NaCaSiO3(OH) (space group P21), H vacancy; r2SCAN with HSE06 band edges; donor level (+/0) above E_v: 0.90 eV; donor level (+/0) below E_c: 5.39 eV; acceptor level (0/-) above E_v: 1.54 eV; acceptor level (0/-) below E_c: 4.75 eV
CZTS (Cu₂ZnSnS₄) (space group I4̄, no. 82), S-site F (F_S); r2SCAN with HSE06 band edges (remark: further charges may be stable); transition level (+/-) above E_v: 0.82 eV; transition level (+/-) below E_c: 0.48 eV
1T-zirconium disulfide (space group P3̄m1, no. 164), native S interstitial (Sᵢ); HSE06 hybrid DFT; transition level (2+/0) above E_v: 0.48 eV; transition level (2+/0) below E_c: 1.19 eV
Ca5Ge3O11 (space group P-1), Ca vacancy, site 2i at 0.0 0.03 0.24; HSE06 hybrid DFT; triple donor level (3+/2+) above E_v: 0.17 eV; triple donor level (3+/2+) below E_c: 5.02 eV; double donor level (2+/+) above E_v: 1.43 eV; double donor level (2+/+) below E_c: 3.76 eV; transition level (+/2-) above E_v: 1.50 eV; transition level (+/2-) below E_c: 3.69 eV
monoclinic hafnium oxide (space group P2₁/c, no. 14), Sc–Sc defect pair (Sc_Hf–Sc_Hf); HSE06 hybrid DFT (remark: the host may rearrange around Sc_Hf–Sc_Hf(+1)); donor level (+/0) above E_v: 0.46 eV; donor level (+/0) below E_c: 5.22 eV
MgHg₂S₃ (space group Imm2, no. 44), antisite S on the Hg sublattice (S_Hg); HSE06 hybrid DFT (remark: further charges may be stable); triple donor level (3+/2+) above E_v: 0.03 eV; triple donor level (3+/2+) below E_c: 1.51 eV; double donor level (2+/+) above E_v: 0.25 eV; double donor level (2+/+) below E_c: 1.29 eV; donor level (+/0) above E_v: 0.78 eV; donor level (+/0) below E_c: 0.76 eV
hexagonal lanthanum oxide (space group P3̄m1, no. 164), Ge–H defect pair (Ge_La–Hᵢ); HSE06 hybrid DFT (remark: the host may rearrange around Ge_La–H_i(0); the host may rearrange around Ge_La–H_i(-2)); transition level (0/2-) above E_v: 3.76 eV; transition level (0/2-) below E_c: 1.55 eV
BiScO₄ (space group Cmmm, no. 65), interstitial H (Hᵢ); HSE06 hybrid DFT; donor level (+/0) above E_v: 1.74 eV; donor level (+/0) below E_c: 0.01 eV
orthorhombic tantalum(V) nitride, Ta-site As (As_Ta), site 8f at 0 0.13 0.56; DD-RSH-CAM; transition level (4+/3+) above E_v: 0.80 eV; transition level (4+/3+) below E_c: 1.55 eV
CuAu-ordered Ga₂AsP, Ga vacancy (V_Ga); r2SCAN with HSE06 band edges; triple acceptor level (2-/3-) above E_v: 1.15 eV; triple acceptor level (2-/3-) below E_c: 0.75 eV
Cs₃Pr₂PmS₆ (space group C2/m, no. 12), Pm-site Mg (Mg_Pm); r2SCAN+rVV10 with HSE06 band edges (remark: further charges may be stable; 4f levels left out); transition level (3+/+) above E_v: 0.55 eV; transition level (3+/+) below E_c: 2.45 eV; transition level (+/-) above E_v: 0.80 eV; transition level (+/-) below E_c: 2.20 eV
GaAlF₆ (space group R3̄, no. 148), Ga-site vanadium; HSE06 hybrid DFT; double donor level (2+/+) above E_v: 1.23 eV; double donor level (2+/+) below E_c: 7.70 eV; donor level (+/0) above E_v: 3.42 eV; donor level (+/0) below E_c: 5.50 eV; acceptor level (0/-) above E_v: 7.22 eV; acceptor level (0/-) below E_c: 1.71 eV
CsTmZnSe3 (space group Cmcm), Ni on Zn's site; HSE06 hybrid DFT (remark: 4f levels left out); acceptor level (0/-) above E_v: 1.49 eV; acceptor level (0/-) below E_c: 1.57 eV
AgZn₂AlS₄ (space group I4̄2m, no. 121), S-site F (F_S); r2SCAN with HSE06 band edges (remark: further charges may be stable); transition level (+/-) above E_v: 2.35 eV; transition level (+/-) below E_c: 0.74 eV
Ag₂Cd₃P₁₀ (space group R3m, no. 160), interstitial H (Hᵢ); r2SCAN with HSE06 band edges; transition level (+/-) above E_v: 1.06 eV; transition level (+/-) below E_c: 0.46 eV
Ba₂ZnBi₂ (space group Ibam, no. 72), antisite Zn on the Ba sublattice (Zn_Ba); HSE06 hybrid DFT; transition level (0/2-) above E_v: 0.30 eV; transition level (0/2-) below E_c: 0.26 eV
triclinic tungsten trioxide (space group P1̄, no. 2), O-site C (C_O), site 2i at 0.22 0.03 1.01; r2SCAN with HSE06 band edges (remark: further charges may be stable); transition level (4+/3+) above E_v: 2.82 eV; transition level (4+/3+) below E_c: 0.15 eV; triple donor level (3+/2+) above E_v: 2.89 eV; triple donor level (3+/2+) below E_c: 0.08 eV; double donor level (2+/+) above E_v: 2.93 eV; double donor level (2+/+) below E_c: 0.04 eV
alpha-alumina (space group R3̄c, no. 167), La–vacancy defect pair (La_Al–V_Al); r2SCAN meta-GGA (remark: La_Al–v_Al(+2) can rearrange into a lower defect; the host may rearrange around La_Al–v_Al(+2); La_Al–v_Al(0) can rearrange into a lower defect; the host may rearrange around La_Al–v_Al(0); La_Al–v_Al can rearrange into a lower defect); transition level (2+/0) above E_v: -0.14 eV
Sm₂Ti₂O₅S₂ (space group I4/mmm, no. 139), S vacancy (V_S); r2SCAN with HSE06 band edges (remark: further charges may be stable; 4f levels left out); double donor level (2+/+) above E_v: 1.95 eV; double donor level (2+/+) below E_c: 0.03 eV; donor level (+/0) below E_c: 0.01 eV
beta-silicon nitride, antisite Si on the N sublattice (Si_N); r2SCAN meta-GGA; double donor level (2+/+) above E_v: -0.24 eV; transition level (+/-) above E_v: 2.57 eV
CuAlSnSe₄ (space group I4̄, no. 82), Se-site N (N_Se); r2SCAN+rVV10 with HSE06 band edges (remark: further charges may be stable); acceptor level (0/-) above E_v: 0.58 eV; acceptor level (0/-) below E_c: 1.01 eV
calcium thiogallate (CaGa₂S₄) (space group Fddd, no. 70), Ga vacancy (V_Ga), site 32h at 0.09 0.3 0.25; r2SCAN with HSE06 band edges (remark: further charges may be stable); transition level (3+/+) above E_v: 0.64 eV; transition level (3+/+) below E_c: 3.31 eV; transition level (+/-) above E_v: 1.66 eV; transition level (+/-) below E_c: 2.29 eV; triple acceptor level (2-/3-) above E_v: 2.23 eV; triple acceptor level (2-/3-) below E_c: 1.72 eV
stannite Cu₂CdSiTe₄, Te vacancy (V_Te); HSE06 hybrid DFT; acceptor level (0/-) above E_v: 1.00 eV; acceptor level (0/-) below E_c: 0.29 eV; double acceptor level (-/2-) above E_v: 1.07 eV; double acceptor level (-/2-) below E_c: 0.22 eV
strontium metaborate (SrB₂O₄) (space group Pbcn, no. 60), Sr-site Sm (Sm_Sr); r2SCAN with HSE06 band edges (remark: 4f levels left out); donor level (+/0) above E_v: 5.51 eV; donor level (+/0) below E_c: 1.32 eV
diamond cubic Si (space group Fd-3m), Bi on Si's site next to Bi on Si's site; HSE06 hybrid DFT; double donor level (2+/+) above E_v: 0.80 eV; double donor level (2+/+) below E_c: 0.35 eV; donor level (+/0) above E_v: 0.82 eV; donor level (+/0) below E_c: 0.32 eV
silicon carbide (SiC) (space group P6₃mc, no. 186), C-site B (B_C), site 2a at 0 0 0.17; r2SCAN with HSE06 band edges; donor level (+/0) above E_v: 0.47 eV; donor level (+/0) below E_c: 2.40 eV; acceptor level (0/-) above E_v: 1.02 eV; acceptor level (0/-) below E_c: 1.85 eV; vs expt.: SiC (6H, P63mc): defect level above the valence band = 0.65 eV (for B, acceptor); SiC (phase not stated): defect level above the valence band = 0.39 eV (for B, acceptor, electrical)
Ba₂Sc₂(B₂O₅)(BO₃)₂ (space group C2/c, no. 15), B vacancy (V_B), site 8f at 0.05 0.33 0.91; r2SCAN with HSE06 band edges; double donor level (2+/+) above E_v: 0.55 eV; double donor level (2+/+) below E_c: 4.77 eV; donor level (+/0) above E_v: 1.49 eV; donor level (+/0) below E_c: 3.83 eV; acceptor level (0/-) above E_v: 2.20 eV; acceptor level (0/-) below E_c: 3.12 eV
Ge5Si11 (space group P1), Si vacancy, site 1a at 1.0 0.5 0.5; DD-RSH-CAM; double donor level (2+/+) above E_v: 0.00 eV; double donor level (2+/+) below E_c: 1.00 eV; donor level (+/0) above E_v: 0.19 eV; donor level (+/0) below E_c: 0.82 eV
scandium aluminate perovskite (space group Pnma), europium-for-scandium substitution; HSE06 hybrid DFT; acceptor level (0/-) above E_v: 4.65 eV; acceptor level (0/-) below E_c: 1.92 eV
MgGeTeO₆ (space group P3̄1c, no. 163), antisite Mg on the Ge sublattice (Mg_Ge); r2SCAN with HSE06 band edges; double acceptor level (-/2-) above E_v: 2.44 eV; double acceptor level (-/2-) below E_c: 2.28 eV
HZO (HfZrO₄) (space group Pc, no. 7), Al–Si defect pair (Al_Hf–Si_Hf), an ordered alloy; PBE0 (remark: the host may rearrange around Al_Hf–Si_Hf(+1); the host may rearrange around Al_Hf–Si_Hf(+2)); double donor level (2+/+) above E_v: 1.04 eV
CsAsSe2 (space group Pbca), P on Se's site, site 8c at 0.02 0.63 0.72; r2SCAN+rVV10 with HSE06 band edges (remark: further charges may be stable); acceptor level (0/-) above E_v: 0.94 eV; acceptor level (0/-) below E_c: 1.06 eV